Crystal  Case  Functional  Specific surface energy [J m⁻²]
verbeekite (PdSe2)  (100) surface plane  r²SCAN  0.58